First-principles data

Crystal; Symmetry; System; Theory; Remark; Result
Hf2PtAl; Pmmm; -; LDA; -; density of states within about 0.4 eV of the Fermi level 0.847 states/eV per atom
TiPtSiGe; Pm; superlattice with a 1 + 1 repeat; WC; -; density of states within about 0.4 eV of the Fermi level 0.434 states/eV per atom
InGaPBi; P3m1; -; PBEsol; -; density of states within about 0.4 eV of the Fermi level 0.316 states/eV per atom
SrLaPd4Ge4; Pmmn; superlattice with a 2 + 2 repeat; PBE; -; density of states within about 0.4 eV of the Fermi level 0.602 states/eV per atom
PtSeTe; P3m1; -; LDA; -; density of states within about 0.4 eV of the Fermi level 0.338 states/eV per atom
ZrNbN2; P4/mmm; -; TPSS; -; density of states within about 0.4 eV of the Fermi level 0.448 states/eV per atom
TiNbTa2Si8; C222; superlattice with a 2 + 2 repeat; r2SCAN; -; density of states within about 0.4 eV of the Fermi level 0.285 states/eV per atom
CrFeTe2; Pmma; superlattice with a 1 + 1 repeat; PBEsol; not the ground state; "density of states within about 0.4 eV of the Fermi level 1.063 states/eV per atom; spin polarisation near the Fermi level -28.74 %; largest spin moment on one atom 2.799 μB"
LaCuSn; P6_3/mmc; -; r2SCAN; doubtful: the average over energy may be far from the value at the Fermi level itself, and can even change the other way; density of states within about 0.4 eV of the Fermi level 0.338 states/eV per atom
NbWSe2S2; P3m1; superlattice with a 2 + 2 repeat; r2SCAN; doubtful; density of states within about 0.4 eV of the Fermi level 0.368 states/eV per atom
L12 NbCo3; Pm-3m; -; r2SCAN; -; density of states within about 0.4 eV of the Fermi level 0.859 states/eV per atom
PdCo4; C2/m; -; r2SCAN; -; "density of states within about 0.4 eV of the Fermi level 0.841 states/eV per atom; spin polarisation near the Fermi level -70.27 %; largest spin moment on one atom 2.013 μB"
Pt3PdSi2Ge2; Pm; 1 + 1 superlattice; AM05; -; density of states within about 0.4 eV of the Fermi level 0.258 states/eV per atom
Nb3Sb; Pm-3n; -; WC; -; density of states within about 0.4 eV of the Fermi level 0.608 states/eV per atom
CoNiSi4; P4/mmm; -; PBE; -; density of states within about 0.4 eV of the Fermi level 0.200 states/eV per atom
Hf2Zr2CN3; Cm; superlattice with a 4 + 4 repeat; PBE; -; density of states within about 0.4 eV of the Fermi level 0.278 states/eV per atom
NbWRe2P4; Pmm2; superlattice with a 1 + 1 repeat; PBEsol; -; density of states within about 0.4 eV of the Fermi level 0.492 states/eV per atom
LaYRh2As2; Pmm2; 2 + 2 superlattice; LAK; -; density of states within about 0.4 eV of the Fermi level 0.510 states/eV per atom
MoVTeSSe2; P3m1; superlattice with a 2 + 2 repeat; rev-vdW-DF2; -; "density of states within about 0.4 eV of the Fermi level 0.395 states/eV per atom; spin polarisation near the Fermi level -22.22 %; largest spin moment on one atom 0.790 μB"
Ni3SeS; P3; 3 + 3 superlattice; PBE; -; density of states within about 0.4 eV of the Fermi level 0.484 states/eV per atom
ordered Ta0.5Nb0.5Re; C2/m; -; LDA; -; density of states within about 0.4 eV of the Fermi level 0.591 states/eV per atom
PtNiSiGe; Pm; superlattice with a 1 + 1 repeat; r2SCAN; -; density of states within about 0.4 eV of the Fermi level 0.266 states/eV per atom
MnFe3Pt2Ni2; Amm2; -; PBEsol; -; "density of states within about 0.4 eV of the Fermi level 1.040 states/eV per atom; spin polarisation near the Fermi level -30.59 %; largest spin moment on one atom 3.195 μB"
NaTi2O3; P-3m1; -; PBE; doubtful: the average over energy may be far from the value at the Fermi level itself, and can even change the other way; density of states within about 0.4 eV of the Fermi level 0.347 states/eV per atom
CoNiSi2Ge2; P4mm; superlattice with a 1 + 1 repeat; r2SCAN; -; density of states within about 0.4 eV of the Fermi level 0.225 states/eV per atom
TiCrN2; P4/mmm; superlattice with a 1 + 1 repeat; PBEsol; -; "density of states within about 0.4 eV of the Fermi level 0.468 states/eV per atom; spin polarisation near the Fermi level 15.76 %; largest spin moment on one atom 1.997 μB"
TaMoSe2S2; P3m1; superlattice with a 4 + 4 repeat; rev-vdW-DF2; -; density of states within about 0.4 eV of the Fermi level 0.365 states/eV per atom
V4Ga2PN; P-3m1; superlattice with a 1 + 1 repeat; PBEsol; -; density of states within about 0.4 eV of the Fermi level 0.831 states/eV per atom
ordered Hf2.5Ti2.5Nb; Pm; superlattice with a 1 + 1 repeat; PBE; -; density of states within about 0.4 eV of the Fermi level 1.380 states/eV per atom
Si3Ge3Sn2; Pm; 1 + 1 superlattice; r2SCAN; -; density of states within about 0.4 eV of the Fermi level 0.075 states/eV per atom
fcc calcium metal; Fm-3m; -; PBEsol; -; "density of states within about 0.4 eV of the Fermi level 1.195 states/eV per atom; Drude plasma energy (mean over directions) 4.075 eV; resistivity times mean free path, ρλ (mean over directions) 11.93 10⁻¹⁶ Ω m²"
ZrTiCl2F2; P-6m2; superlattice with a 1 + 1 repeat; SCAN; -; "density of states within about 0.4 eV of the Fermi level 0.530 states/eV per atom; spin polarisation near the Fermi level 50.15 %; largest spin moment on one atom 1.617 μB"